| Formula | Symmetry | Method | Result |
|---|---|---|---|
| Nb6AuAl | Pm-3 | r²SCAN | bulk modulus 177 GPa |
| CuGa₂Ni₉ | P4/mmm | r²SCAN | colour CIELAB (L*) 84; colour CIELAB (a*) -1; colour CIELAB (b*) 2; colour CIELAB (C*) 3 |
| NiZn2Al | Pmmn | r²SCAN | interband ε2 (3 eV) 18; interband ε2 (5 eV) 9.6 |
| LaSi₄Y₂ | Immm | r²SCAN | width of hyperbolic range 0.00 eV; mean interband ε2 from 800 to 2500 nm 29 |